Crystal, Symmetry, Case, Functional, Remark, Result, expt.
Ca2Pd7GaP3, I-4m2, -, r²SCAN, -, density of states N(E) averaged over approximately EF ± 0.4 eV 0.381 states/eV per atom, -
CaLa2Cu3, P4/mmm, -, OFR2, -, density of states N(E) averaged over approximately EF ± 0.2 eV 0.819 states/eV per atom, -
ZnSn2Mg3O6, Pm, "N_{O} center (next to 1 Mg and 3 Sn), substituted fraction x = 1/24", rVV10, -, unit-cell parameter a 3.755 Å; cell parameter along the b axis 4.204 Å; lattice parameter c 10.13 Å; mean dopant–neighbour distance over the 4 closest atoms 2.201 Å; relative change in volume per atom 0.054 %, -
HgCd2SeTe2, P3m1, "V_{Hg}^{×} center (site 1 of 2), simulation box of 36 atoms", PBEsol, doubtful, total spin moment ms of the cell 0.241 Bohr magnetons; largest atomic spin magnetic moment 0.039 Bohr magnetons, -
InZn2Sr(11-20), R3m, 8.8-Å-thick slab, PBEsol, -, work function 3.6 eV, -
Mg2IrZn2, C2/c, "(110) surface, 8.5 Å film", WC, doubtful: it includes the strain energy of another functional's geometry, specific surface energy 1.2 J m-2, -
AlPtCoTi, I-4m2, -, HSE12s, "doubtful: the average over energy may be far from the value at the Fermi level itself, and can even change the other way", density of states N(E) averaged over approximately EF ± 0.4 eV 0.107 states/eV per atom, -
Po6Bi4As2Se3, C2/m, -, B3PW91, doubtful: it includes the strain energy of another functional's geometry, "E_mix (ref. Po2As2Se and Po2Bi2Se, both R-3m) 4.245 meV atom⁻¹", -
Ag2SiAs2(110), I-42d, 12.0-Å-thick slab, HSE06, -, mean NN distance 2.448 Å; vertical distance between the film's topmost and bottommost nuclei 11.31 Å; smallest interatomic separation 2.282 Å, -
BiAu4Ba, F-43m, -, HSE06, -, bulk modulus K 82 GPa, -
Ni2PtIrZr4Ge8, Cm, -, vdW-DF2, doubtful: it includes the strain energy of another functional's geometry, E_form -0.2 eV/atom, -
AlAuTi(110), F-43m, 6.4-Å-thick slab, r²SCAN, -, mean NN distance 2.563 Å; vertical distance between the film's topmost and bottommost nuclei 4.246 Å; smallest interatomic separation 2.532 Å, -
anti-NiAs-type niobium(III) nitride, -, "Pt_{Nb} center, substituted fraction x = 1/18", r²SCAN, -, density of states N(E) averaged over approximately EF ± 0.4 eV 0.220 states/eV per atom, -
NiCoAs, P-62m, "H_{i}^{×} center, simulation box of 27 atoms", LDA, -, density of states N(E) averaged over approximately EF ± 0.4 eV 0.781 states/eV per atom, -
Cr23C6, Fm-3m, "Zr_{Cr} center (12-fold site), substituted fraction x = 1/23", revTPSS, -, density of states N(E) averaged over approximately EF ± 0.4 eV 0.862 states/eV per atom, -
lanthanum orthoantimonate(001), C2/c, 6.1-Å-thick slab, HISS, -, electron affinity 2.7 eV, -
In5P4As, I-4, -, PBEsol, without LO-TO splitting, highest Γ-point phonon frequency 336 cm⁻¹, -
HfCu2S2Se(001), C2/m, 19.9-Å-thick slab, HSE06, -, computed energy gap 1.6 eV, -
RuV2Ta(110), F-43m, 8.6-Å-thick slab, LDA, doubtful: it includes the strain energy of another functional's geometry, specific surface energy 3.2 J m-2, -
MoFr2OCl5(100), I4mm, 7.3-Å-thick slab, HSEsol, -, IP 6.7 eV, -
Sn2As2Te5, P-3m1, "Cl_{Te} center (next to 3 As and 3 Sn), substituted fraction x = 1/20", r2SCAN+rVV10, -, unit-cell parameter a 4.243 Å; lattice parameter c 17.12 Å; mean dopant–neighbour distance over the 6 closest atoms 3.102 Å; relative change in volume per atom -0.134 %, -
Cu5Pd3, Cmmm, "V_{Cu}^{×} center (site 2 of 3), simulation box of 32 atoms", r2SCAN+D3(BJ), -, density of states N(E) averaged over approximately EF ± 0.4 eV 0.491 states/eV per atom, -
Hf2N2Se(11-20), P63/mmc, 7.2-Å-thick slab, r2SCAN+D3(BJ)-ATM, -, electron affinity 4.2 eV, -
Ag4Au5, I4/mmm, "V_{Ag}^{×} center, simulation box of 27 atoms", r²SCAN, -, average outward displacement of the defect's nearest neighbors -0.041 Å; largest displacement magnitude among host-lattice atoms 0.067 Å, -
In3Ti4Hf2(100), C2/m, 20.7-Å-thick slab, HSEsol, -, computed energy gap 0.0 eV, -
VMo2WS8, P3m1, "Sb_{S} center (site 4 of 8), substituted fraction x = 1/24", r2SCAN+D3(BJ), -, unit-cell parameter a 3.171 Å; lattice parameter c 24.92 Å; mean dopant–neighbour distance over the 3 closest atoms 2.787 Å; relative change in volume per atom 1.679 %, -
Y5Ir3, Cc, "neutral Ir-on-Y antisite (6-fold site), 32-atom cell", r²SCAN, -, average outward displacement of the defect's nearest neighbors 0.028 Å; largest displacement magnitude among host-lattice atoms 0.633 Å, -
ZnHg3CdSe5, Imm2, "Bi_{Se} center (site 4 of 5), substituted fraction x = 1/15", HSE06, doubtful: it includes the strain energy of another functional's geometry, ΔE_sub 2.5 eV, -
cadmium(II) selenide(100), Pmmn, 6.5-Å-thick slab, LDA, -, computed min. direct gap 1.340 eV, bulk CdSe (P63mc): band gap = 1.74 eV (300 K)
Co4HfGe6(001), I-42m, 12.8-Å-thick slab, PBEsol, -, work function 5.0 eV, -
CuAg3(0001), P63/mmc, 9.1-Å-thick slab, EAM (force field), -, specific surface energy 0.9 J m-2, -
Mo3NbS4Se4, -, "Fe_{Mo} center (next to 2 S and 4 Se) in a sheet, 11.1% Fe-doped", r²SCAN, -, work function 5.5 eV, -